{"formula": "Pb2(IO3)F3", "sg": "C2/m", "xc": "r2SCAN+rVV10", "net moment [μB per atom]": 0.00}
{"formula": "Cr2Be3Ga", "sg": "R-3m", "case": "spin-paired calculation", "xc": "r2SCAN", "energy of formation [eV per atom]": -0.02}
{"formula": "VMnRh2", "sg": "Fm-3m", "xc": "PBE", "energy of formation [eV per atom]": -0.22}
{"formula": "BaCeO3", "sg": "Pnma", "xc": "r2SCAN", "density [g/cm³]": 6.61, "energy above competing phases [meV/atom]": 98, "cohesive energy [eV/atom]": 6.24, "observed": "density = 6.355 g/cm³ (perovskite type, X-ray cell volume)"}
{"formula": "uranium trioxide", "sg": "Cmmm", "xc": "r2SCAN+rVV10", "theoretical band gap [eV]": 1.85, "observed": "UO3 (phase not stated): band gap = 2.3 eV"}
{"formula": "Pt2InSe3", "sg": "R-3m", "xc": "r2SCAN", "energy of formation [eV per atom]": -0.48}
{"formula": "VWC2", "sg": "P63/mmc", "xc": "r2SCAN", "energy of formation [eV per atom]": -0.24}
{"formula": "Li17Mn7SeO25", "sg": "Cm", "xc": "r2SCAN+U", "energy of formation [eV per atom]": -2.10}